Calculated properties

Compound  Space group  System  Theory  Remark  Result
clean, 2×1-reconstructed (001) face of silicon  -  band of the antisymmetric Sn-H stretch of SnH3 bonded to Ge (one mode per cell) at the reacting site after the step SnH4(g) → SnH3* + H* (at neighbouring atoms of two dimers in one row (bare Ge and bare Ge)), simulation cell of 2.4 nm²  rev-vdW-DF2  the product may have lower forms  mean length of the stretching bonds 1.720 Å
alpha-Al2O3  -  Ir_Al center, charge +1, spin 1/2, about C3 symmetry, nucleus: Ir with 6 O at 1.97 to 1.99 Å, part of the defect and with the most spin  HSE06  transition-metal guests' couplings missed their lab check; much of the isotropic part may be the PAW potential's error; the PAW potential made test molecules' isotropic parts too large; the orbital term is left out, and may be large; the isotropic part lacks core polarization; in a test radical the isotropic part was over 25% off the all-electron value  principal ¹⁹³Ir hyperfine value (smallest in size) -30.3 MHz; principal ¹⁹³Ir hyperfine value (middle in size) -98.5 MHz; principal ¹⁹³Ir hyperfine value (largest in size) -98.5 MHz
surface reaction CH2CHCH2_ads → CH2CHCH_ads + H_ads on TiN(100), N/Ti termination  -  -  rev-vdW-DF2  -  C-H distance in the transition state (breaking bond) 1.50 Å; magnitude of the transition state's imaginary frequency (rigid slab) 856 cm-1; net Bader charge on the adsorbate in the transition state -0.59 e; zero-point correction to the forward barrier -0.18 eV
the transition state of the gas-phase abstraction Ti(N(CH3)2)2Cl2 + H → Ti(CH3NCH2)(N(CH3)2)Cl2 + H2  -  doublet path  ωB97X-D3(BJ)  -  C-H distance (breaking bond) 1.26 Å; C-H Mayer bond order (breaking bond) 0.60; H-H distance (forming bond) 1.05 Å; H-H Mayer bond order (forming bond) 0.37
reaction Ru(chd)(CO)3* → Ru(cyclo[CH2CHCHCHCHCH])(CO)3* + H* on Ru(10-15) precovered with 1.2 chd per nm²  -  1.69 nm² cell, chd: 1,3-cyclohexadiene  rev-vdW-DF2  this method missed its lab check on clean surfaces' barriers; no saddle, as the path falls straight to the products  energy of the proposed path's top relative to the gas-phase reactant -3.70 eV
adsorbate-free Co(0001)  -  surface Co atom (bonded to 9 Co, and to F of the adsorbate; 0.1 Å above the adsorbate-free surface's top heavy atom; one of 3 alike) beside adsorbed atomic F, θ = 1.19 nm⁻²  r2SCAN on r2SCAN+rVV10 geometries  -  Bader charge of Co (ground state) 0.20 e; Bader charge of Co (with the core hole, counting its charge) 0.06 e; local spin moment of Co (ground state) 1.94 μB; local spin moment of Co (with the core hole) 0.60 μB
amorphous In-Ga-Zn-O (In:Ga:Zn = 2:1:2)  -  Ga atom (bonded to 4 O at 1.81 to 1.86 Å), pristine, quenched model 5  r2SCAN  such values missed their lab check; a learned potential made the glass  quadrupole coupling C_Q of ⁷¹Ga -11.3 MHz; field-gradient asymmetry η 0.43
pristine monoclinic HfO2(-111)  -  C atom (bonded to H and 3 F) of intact adsorbed CHF3, θ = 0.76 nm⁻²  PBEsol ΔSCF on r2SCAN+rVV10 geometries  its lab check passed, but had no case like this; less sure, as electrons probably drifted into a level that the hole pulls down  core-level C 1s binding energy (from the vacuum level of the adsorbate-free surface, calibrated to one measured line) 297.65 eV
4H-SiC(000-1), with one H on each top C atom, after adsorbing 2.0 H per nm²  -  reaction H(g) → H(surface), 0.98 nm² cell  r2SCAN+rVV10  this method missed its lab check on metals; a rebuilt layer, which a real surface needn't reach; on the hexagonally stacked one of this polytype's two terraces  mean reaction energy (from zero up to this coverage) -2.01 eV
GaN(10-10) facet whose top Ga atoms each carry one OH and whose top N atoms each carry one H  -  etch step *NH + HF(g) → F (on 1 Ga) + *NH-H (HF splitting its H-F bond), in-plane cell area of 0.99 nm²  HSE06-D3(BJ)//r2SCAN+rVV10  not checked against measurements  adsorption energy before reaction (negative if bound) -0.78 eV; reaction energy (from the separated reactants to the product) 0.84 eV
cleavage of the In–N bond by HF in water for the In(OH)2(H2O)-NHIn(OH)2(H2O) cluster model of InN  -  extra explicit waters: 3, etchant: 1 M, path: new group binds to the metal first  ωB97M-V/C-PCM//B3LYP-D4  this method missed its lab check; the metal has fewer neighbors than in many solids, so may react far more easily than its film; the metal may hold too few waters; ωB97M-V's barriers on metals are below measured ones; forms with a further bridge, which can be much lower, were left out  Gibbs energy barrier at 25 °C (largest rise from the reactants or any minimum reached first) 58.7 kJ/mol; log10 of the Eyring rate per bond in s⁻¹ (25 °C, 1 mol/L of etchant) 2.5
a single W adatom on α-cristobalite SiO2(101) with 2.4 OSiMe3 and 2.4 OH per nm²  -  unreacted with the surface  PBEsol  the same calculation in r2SCAN+rVV10 missed its lab check; may include a change of the surface itself; an atom lies within the surface; rests on an intact structure that is metastable against reacting with the surface  binding energy against the free atom (positive if bound) 0.36 eV
interstitial H atom near the interface of a SiO2 layer on Ge(001)  -  on the a-SiO2 side, 1.0 Å from interface 2, bonds: 1 O at charge +1, 1 Ge at charge -1  HSE06  one site in one model  net spin moment (charge state +1) 0.00 μB; length of the H atom's shortest bond, to O (charge state +1) 0.970 Å; intrinsic atomic orbital (IAO) charge of the H atom (charge state +1) 0.44 e
regular Si-Si bond with added 2 F near the interface of SiO2 on relaxed Si0.5Ge0.5(001)  -  d_int = 0.7 Å (in Si0.5Ge0.5, from interface #2)  HSE06  one site in one model; not checked against measurements  passivation reaction energy (negative if exothermic) exchanging atoms with F2 molecules (Fermi level at mid-gap of Si0.5Ge0.5) -7.52 eV; passivation reaction energy (negative if exothermic) from 2 HF, releasing H2 (Fermi level at mid-gap of Si0.5Ge0.5) -1.71 eV
monoclinic ZrO2  P2_1/c  Cd_Zr center, total spin moment of 2 μB in the +2 charge state and 1 μB in the +1 charge state  r2SCAN  the same atoms are lower as another defect; one charge would lose its carrier to a band; depends on the cell's size; the host also self-traps holes; such barriers missed their lab check, and real ones can be far lower  classical capture barrier from the configuration-coordinate curves (hole capture at charge +1) 0.17 eV
Si(001)/Si4O5N2 interface  -  Si dangling bond (backed by three Si, a centre of the Pb family) with As in place of the Si near the interface, at a depth of 0.9 Å in the Si from interface 1  HSE06  one site in one model  net spin moment (charge state 0) 0.00 μB; length of the As atom's shortest bond, to Si (charge state 0) 2.344 Å; intrinsic atomic orbital (IAO) charge of the As atom (charge state 0) -0.30 e
aqueous conversion of [Au(C3H2O4)2]⁻ (square planar, singlet, ligand bound by 4 carboxyl O) to [Au(C3H2O4)(C3H3O4)(OH)]⁻ (square planar, singlet, ligand bound by 3 carboxyl O, protonated at carboxyl O)  -  balanced by liquid water; ligand, in any protonation state: malonate  ωB97M-V/SMD//B3LYP-D4 with 12 explicit outer waters and a learned potential's vibrations  not checked against measurements; unsure by about 10 kJ/mol  standard Gibbs energy change at 25 °C 1.0 kJ/mol
tausonite (SrTiO3)  -  In_Ti center  r2SCAN with HSE06 band edges  the host's gap is unsure; the carriers probably lie mostly on the host's atoms; set by a bond between the host's own atoms, which hardly bind the guest; this method missed its lab check  transition level above valence band (+1/-1) 0.40 eV; transition level below conduction band (+1/-1) 2.94 eV
ordered GeSe0.25S0.75  P-1  Rh_Ge center, ordered alloy, Wyckoff position 2i with 2 S and 1 Se neighbors at an average distance of 2.48 Å  HSE06  less sure for a partly filled d or f shell; a charge may not be stable  transition level above valence band (-2/-3) 1.29 eV; transition level below conduction band (-2/-3) 0.35 eV
reaction HfCp(NH)Cl3* → HfCpCl3* + NH* on Hf/N-terminated HfN(100)  -  -  harmonic transition-state theory on optB88-vdW//rev-vdW-DF2  the same calculation in rev-vdW-DF2 missed its lab check on barriers  log10 of the forward rate constant in s⁻¹ (200 °C) -9.2; log10 of the forward rate constant in s⁻¹ (300 °C) -5.4; log10 of the forward rate constant in s⁻¹ (400 °C) -2.8; log10 of the backward rate constant in s⁻¹ (300 °C, per site at unit coverages) 6.5
Rh  Fm-3m  randomly placed Pd atoms on Rh sites, 25.0 for every 100 atomic sites of the perfect crystal  PBEsol  -  shortest distance from Pd to the nearest Pd 2.67 Å; shortest distance from Pd to the nearest Rh 2.63 Å; shortest distance from Rh to the nearest Rh 2.61 Å
amorphous In-Ga oxide (In:Ga = 1:1)  -  O atom (bonded to 1 In and 2 Ga at 1.83 to 2.24 Å) (the lower in coupling of 2 such), defect-free, quenched sample 7  HSE06 on r2SCAN geometries  such values missed their lab check; a learned potential made the glass  quadrupole coupling C_Q of ¹⁷O 3.86 MHz
pristine (0001) surface of hexagonal La2O3  -  ordered monolayer of the amine C10H6F17N (R-NH2 → RNH2*, R = 1H,1H,2H,2H-perfluorodecyl), 2.99 molecules per square nanometre, with 2 in the computational cell  r2SCAN+rVV10 on rev-vdW-DF2 geometries  not checked against measurements  reaction energy per molecule (from the uncoated surface and the gas, negative if favourable) -1.61 eV
adsorbate-free Al(111)  -  band of the C-H stretch of CH bonded to two C (4 modes per cell) at the reacting site after the step RuCp2 → Ru(C5H5)* + C5H5*, simulation cell of 1.1 nm²  PBEsol  such values missed their lab check in r2SCAN+rVV10; the product may have lower forms  harmonic wavenumber (intensity-weighted mean) 3118 cm-1